Simulation summary

Na2Ti3O7 (disodium trititanate) (P2_1/m, monoclinic) by revTPSS -> E_f -2.79 eV/atom; vs measured: formation enthalpy = -3479.8 kJ/mol, or -3.0055 eV/atom (monoclinic, 298.15 K)
ZrSiO4 (zirconium(IV) silicate) (I4_1/amd, tetragonal) by vdW-DF3-opt2 -> E_f -3.34 eV/atom; vs measured: formation enthalpy = -2031.2 kJ/mol (α, 298 K)